| Crystal | Space group | Functional | Result |
|---|---|---|---|
| Lu3GaN | Pm-3m, #221 | r2SCAN meta-GGA | ρ_calc 10.53 g/cc; energy above the convex hull of competing phases 16 meV atom⁻¹; E_coh 5.24 eV atom⁻¹; D(E_F) 0.35 per eV per atom |
| Ba2MoO5 | P212121, #19 | r2SCAN+U | ρ_calc 6.06 g/cc; energy above the convex hull of competing phases -33 meV atom⁻¹ |